compound & system & method & remark & result \\
\hline
oxidation in aqueous solution of the Si-Si bond in SiHF-Si on an edge of a ten-silicon-atom cage capped with H, mimicking a (100) face, by H2O2 together with F⁻ ions & 3 further explicit waters, etchant at 1 mol/L, its parts already together, multistep oxidation & ωB97M-V/C-PCM//B3LYP-D4 & this method missed its lab check; B3LYP-D4 and ωB97M-V disagree, so the saddle may be misplaced & effective activation Gibbs energy at 25 °C (maximum rise above the lowest preceding minimum, reactants and off-path minima included) 63.2 kJ/mol; log10(k_Eyring/s⁻¹) per bond at 25 °C with 1 mol/L pre-associated etchant 1.7 \\
the aqueous cleavage of the Hf-O bond of Hf(OH)3-OHf(OH)3 (a cluster model of HfO2) by two HF & 3 further explicit waters, etchant at 1 mol/L, its parts already together, an alternative to the lowest path found, a path on which the metal first binds the new group & r2SCAN-D4/SMD//B3LYP-D4 & this method missed its lab check; the metal has fewer neighbors than in many solids, so may react far more easily than its film; the metal may hold too few waters; ωB97M-V's barriers on metals are below measured ones; forms with a further bridge, which can be much lower, were left out & largest free energy barrier at 25 °C measured from the reactants or any preceding minimum 53.5 kJ/mol \\
Ge(OH)3-OSiH3 + OH⁻ reaction (aqueous, Ge-O cleavage, SiGe oxide cluster model) & 1 further explicit water, etchant at 1 mol/L, associative path & ωB97M-V/SMD//B3LYP-D4 & this method missed its lab check; with so few waters the barrier may be far off & largest free energy barrier at 25 °C measured from the reactants or any preceding minimum 32.8 kJ/mol; log₁₀(k_TST/s⁻¹) per bond (25 °C, [etchant] = 1 M) 7.0 \\
wet-etch step in which aqueous OH⁻ breaks the Al-N bond of the AlN cluster model AlCl2(H2O)-NH2 & 3 further explicit waters, etchant at 1 mol/L, hydrolysis & PBE0-D3(BJ)/SMD//B3LYP-D4 & this method missed its lab check; the metal has fewer neighbors than in many solids, so may react far more easily than its film; the metal may hold too few waters; ωB97M-V's barriers on metals are below measured ones & largest free energy barrier at 25 °C measured from the reactants or any preceding minimum 29.5 kJ/mol; log₁₀(k_TST/s⁻¹) per bond (25 °C, [etchant] = 1 M) 7.6 \\